Computed values

ZnGaInO4 [P2/m, No. 10], Rh_Ga, Ga and Zn ordered in rows, charge +1, spin 1/2, about Cs symmetry, nucleus: O with 1 Ga at 1.89 Å, 1 Rh at 1.93 Å and 1 Zn at 2.06 Å, 1.93 Å from the atom with the most spin, mean of 2 alike
functional: hybrid DFT (HSE06)
Fermi contact hyperfine coupling a_iso of ¹⁷O: -45.0 MHz
¹⁷O dipolar hyperfine coupling T (A∥ = a_iso + 2T): -17.2 MHz
quadrupolar coupling constant χ of oxygen-17: 7.90 MHz
quadrupolar asymmetry parameter ηQ: 0.40
N↑ − N↓ in the atom's Voronoi cell: 0.096 electrons
local s-channel spin population (PAW-sphere projection): 0.005 electrons

alpha-quartz SiO2 [P3_221, No. 154], (Ge_Si + O_i) complex, charge -1, spin 1/2, about C1 symmetry, nucleus: O with 2 Si at 1.59 to 1.62 Å, 4.49 Å from the atom with the most spin
functional: hybrid DFT (HSE06)
Fermi contact hyperfine coupling a_iso of ¹⁷O: -8.38 MHz
¹⁷O dipolar hyperfine coupling T (A∥ = a_iso + 2T): -2.32 MHz
quadrupolar coupling constant χ of oxygen-17: -5.91 MHz
quadrupolar asymmetry parameter ηQ: 0.02
N↑ − N↓ in the atom's Voronoi cell: 0.013 electrons
local s-channel spin population (PAW-sphere projection): 0.001 electrons

theta-Al2O3, V_Al, charge +1, spin 1, on the Al site with 4 O at a mean 1.77 Å, about C1 symmetry, nucleus: O with 2 Al at 1.89 to 1.90 Å, with the most spin
functional: PBEsol on HSE06 geometries
remark: the state is in doubt
Fermi contact hyperfine coupling a_iso of ¹⁷O: -14.6 MHz
¹⁷O dipolar hyperfine coupling T (A∥ = a_iso + 2T): -55.7 MHz
quadrupolar coupling constant χ of oxygen-17: -12.6 MHz
N↑ − N↓ in the atom's Voronoi cell: 0.758 electrons

beta-Ga2O3, (F_O + N_O) complex, charge +1, spin 1/2, on the O site with 3 Ga at a mean 1.91 Å and the O site with 3 Ga at a mean 1.87 Å, about C1 symmetry, nucleus: O with 3 Ga at 1.84 to 1.97 Å, 2.69 Å from the atom with the most spin
functional: r²SCAN on HSE06 geometries
remark: in a test radical the isotropic part was over 25% off the all-electron value
Fermi contact hyperfine coupling a_iso of ¹⁷O: -22.7 MHz
¹⁷O dipolar hyperfine coupling T (A∥ = a_iso + 2T): -10.5 MHz

monoclinic HfO2 [P2_1/c, No. 14], Mn_Hf, charge -2, spin 5/2, about C1 symmetry, nucleus: O with 2 Hf at 1.98 to 2.05 Å and 1 Mn at 2.11 Å, 2.11 Å from the atom with the most spin
functional: PBEsol on HSE06 geometries
Fermi contact hyperfine coupling a_iso of ¹⁷O: -7.91 MHz
¹⁷O dipolar hyperfine coupling T (A∥ = a_iso + 2T): -1.05 MHz
N↑ − N↓ in the atom's Voronoi cell: 0.063 electrons

MgO [Fm-3m, No. 225], H_i, charge 0, spin 1/2, about Td symmetry, nucleus: O with 1 H at 1.93 Å and 6 Mg at 2.06 to 2.19 Å, 1.93 Å from the atom with the most spin, mean of 4 alike
functional: PBEsol on HSE06 geometries
remark: this charge is never the stable one
Fermi contact hyperfine coupling a_iso of ¹⁷O: -81.6 MHz
¹⁷O dipolar hyperfine coupling T (A∥ = a_iso + 2T): -18.3 MHz
quadrupolar coupling constant χ of oxygen-17: -0.44 MHz
N↑ − N↓ in the atom's Voronoi cell: 0.115 electrons

wurtzite ZnO, (V_O + V_O) complex, charge +1, spin 1/2, about C1 symmetry, nucleus: O with 4 Zn at 1.93 to 2.01 Å, 3.22 Å from the atom with the most spin
functional: PBEsol on HSE06 geometries
remark: this charge is never the stable one
Fermi contact hyperfine coupling a_iso of ¹⁷O: -19.0 MHz
¹⁷O dipolar hyperfine coupling T (A∥ = a_iso + 2T): -3.94 MHz
quadrupolar coupling constant χ of oxygen-17: -0.84 MHz
N↑ − N↓ in the atom's Voronoi cell: 0.028 electrons

anatase TiO2 [I4_1/amd, No. 141], Cu_Ti, charge -1, spin 1, about D2d symmetry, nucleus: O with 2 Ti at 1.90 to 1.91 Å and 1 Cu at 1.99 Å, 1.99 Å from the atom with the most spin, mean of 2 alike
functional: DD-PBE0 on HSE06 geometries
Fermi contact hyperfine coupling a_iso of ¹⁷O: -23.9 MHz
¹⁷O dipolar hyperfine coupling T (A∥ = a_iso + 2T): -14.8 MHz
quadrupolar coupling constant χ of oxygen-17: 3.25 MHz
N↑ − N↓ in the atom's Voronoi cell: 0.177 electrons